DFT results

compound; system; theory; remark; log10 of the forward rate constant in s⁻¹ at 200 °C; log10 of the forward rate constant in s⁻¹ at 300 °C; log10 of the forward rate constant in s⁻¹ at 400 °C
bond-breaking step MoCl4* → MoCl3* + chlorine adatom on molybdenum (110) with a preadsorbed NH density of 10.7 nm⁻²; A = 1.12 nm²; harmonic transition-state theory on optB88-vdW//rev-vdW-DF2; "the same calculation in rev-vdW-DF2 missed its lab check on clean surfaces' barriers; an adsorbed state may be short-lived; may be too fast, as any rise to the separated fragments isn't counted"; 12.4; 12.4; 12.4